CsLiHgS2 (space group No. 119) / at 0 K, r²SCAN+rVV10 / largest clamped Pockels coefficient r 5.68 pm/V / largest clamped n³r 62.3 pm/V / clamped n³r over the permittivity along the field in the best direction 5.37 pm/V
SnB2O3F2 (space group P3) / HSE06 / computed least direct gap 5.91 eV
MoSb2O6 (space group No. 42) / r2SCAN / energy of formation -1.72 eV per atom
KLiZnO2 (space group No. 156) / r2SCAN / mean electron mass 0.36 electron masses
Lu2InGa3O9 (space group No. 185) / r²SCAN, averaged at 300 K / mean hole mass 4.48 mₑ
Ga(NH3)I3 (space group No. 146) / r²SCAN+D4 / computed least direct gap 3.01 eV
YNiH4 (space group No. 63) / r2SCAN / net moment 0.00 μB per atom
CaAlSiH (space group P4/nmm) / PBEsol / logarithmic mean energy of the phonons that couple 20.0 meV / product of λ and the phonons' mean square energy 245 meV²
CsWO3(IO3) (space group No. 33) / r2SCAN / volume 17.1 Å³ per atom
KBi(IO3)4 (space group No. 30) / r²SCAN+rVV10 / net moment 0.00 μB per atom
CuGaTe2 (space group P-42c) / the Wannier-Mott model (on r²SCAN's masses and permittivity) / radius of the exciton by the Wannier-Mott model 129.8 Å / binding energy of the exciton by the Wannier-Mott model 0.005 eV
BaGaSi (space group No. 187) / r²SCAN+rVV10 / spin polarisation of the current, negative for the minority spin 0.0 % / root-mean-square Fermi velocity 5.59 10⁵ m/s / lowest plasma frequency of any direction 2.23 eV / resistivity times mean free path 22.7 10⁻¹⁶ Ω m² / resistivity times mean free path, along the best axis 17.7 10⁻¹⁶ Ω m² / resistivity times mean free path, along the worst axis 52.1 10⁻¹⁶ Ω m²
ThAl2 (space group No. 194) / r2SCAN / density 7.35 g/cm³ / energy above competing phases 44 meV/atom / cohesive energy 4.83 eV/atom / states at Fermi level 0.56 per eV per atom [measured: ThAl2 (AlB2 type, P6/mmm): density = 6.84 g/cm³ (powder, experimental density)]
HoCu3S3 (space group R-3) / r²SCAN+rVV10 / density 6.30 g/cm³ / energy above competing phases 1 meV/atom [measured: HoCu3S3 (trigonal, P-3): density = 6 g/cm³ (X-ray)]
Sc3As2Te (space group No. 164) / r²SCAN+rVV10 / volume 21.9 Å³ per atom
LiHf2N3 (space group No. 71) / r2SCAN / net moment 0.00 μB per atom
RbY3Zn4Te2 (space group No. 160) / r2SCAN / energy of formation -0.90 eV per atom
LaZnPO (space group No. 129), temperature: 300, grain: 20, mass of: O, mass: 8.0 / Boltzmann equation in r²SCAN, with O's mass set to 8 / share of the lattice thermal conductivity that is tunnelling between modes at 300 K by the Boltzmann equation in r2SCAN, with one element's mass changed 1 % / share of the heat-carrying phonons' scattering that is by four-phonon collisions at 300 K by the Boltzmann equation in r2SCAN, with one element's mass changed 8 % / free path beyond which half of the heat is carried at 300 K by the Boltzmann equation in r2SCAN, with one element's mass changed 26.0 nm / mean lattice thermal conductivity in grains of 20 nm at 300 K by the Boltzmann equation in r2SCAN, with one element's mass changed 4.00 W/(m K)
NiAs-type CuSn / phonons alone in r²SCAN, at 300 K / mean free path of electrons at 300 K in r2SCAN 16.1 nm
Cs8Au3 (space group No. 221) / r2SCAN / density 4.02 g/cm³ / energy above competing phases 22 meV/atom / cohesive energy 1.61 eV/atom / states at Fermi level 0.53 per eV per atom
RuO4 (space group No. 217), no spin / r²SCAN+rVV10 / density 3.34 g/cm³ / cohesive energy 4.28 eV/atom [measured: RuO4 (monoclinic, C2/c): density = 3.29 g/cm³ (relative density)]
MgTi3N4 (space group Cmmm) / r2SCAN / density 4.84 g/cm³ / energy above competing phases -2 meV/atom / states at Fermi level 0.30 per eV per atom
Na4O(O2) (space group No. 10) / r²SCAN+rVV10 / net moment 0.00 μB per atom
CrNiB2 (space group No. 38) / r2SCAN / net moment 0.16 μB per atom